DFT results

With RPBE ΔSCF on r²SCAN+rVV10 geometries, we obtain for a surface Ni atom (bonded to 4 Si, and to C and In of the adsorbate; 0.4 Å above the adsorbate-free surface's top heavy atom) beside intact adsorbed InMe3 on clean NiSi(010) slab (Miller indices referred to the Pnma cell with b shortest) (θ = 0.89 nm⁻²) (remark: its lab check passed, but had no case like this; the thin slab distorts; the surface is metastable, as it has a lower form; partly dissociated, with a bond stretched by over 18%; at best metastable, as a reacted form is lower) a ΔEB(Ni 2p3/2) relative to the substrate line of -0.53 eV.